First-principles data

formula  symmetry  theory  formation energy [eV per atom]
V2MoMn  Fm-3m  r2SCAN  -0.15